First-principles data

| compound | space group | case | functional | result |
|---|---|---|---|---|
| Co<sub>8</sub>ScO<sub>4</sub>(PO<sub>4</sub>)<sub>3</sub>F<sub>4</sub> | #1 | - | r2SCAN+U | mass density 4.29 g/cm3; energy above the convex hull of competing phases 139 meV/atom |
| SrPdZn | Imma | no spin | DFT-r2SCAN | mass density 6.89 g/cm3; E<sub>coh</sub> 2.92 eV/atom; electronic DOS g(E<sub>F</sub>) 0.516 per eV per atom |
| TiSeCl | P21/m | - | r2SCAN+rVV10 | mass density 4.11 g/cm3; energy above the convex hull of competing phases 42 meV/atom; E<sub>coh</sub> 4.59 eV/atom; electronic DOS g(E<sub>F</sub>) 0.26 per eV per atom |
| Ag<sub>2</sub>CdSiTeS<sub>3</sub> | #8 | - | DFT-r2SCAN | mass density 4.97 g/cm3; energy above the convex hull of competing phases 72 meV/atom; E<sub>coh</sub> 3.29 eV/atom |
| Tl<sub>2</sub>HfO<sub>3</sub> | #11 | - | DFT-r2SCAN | mass density 8.92 g/cm3; energy above the convex hull of competing phases 45 meV/atom; E<sub>coh</sub> 5.36 eV/atom |
| Sc2Rh3Au3 | Pmmm | - | DFT-r2SCAN | mass density 12.76 g/cm3; energy above the convex hull of competing phases -1 meV/atom; E<sub>coh</sub> 5.04 eV/atom; electronic DOS g(E<sub>F</sub>) 0.84 per eV per atom |
| Ho<sub>8</sub>Cr<sub>7</sub>TaO<sub>32</sub> | #121 | - | r2SCAN+U | mass density 6.26 g/cm3; energy above the convex hull of competing phases 21 meV/atom |
| CuTiF6 | P-1 | - | r2SCAN+rVV10 | mass density 3.90 g/cm3; energy above the convex hull of competing phases -20 meV/atom; E<sub>coh</sub> 4.80 eV/atom |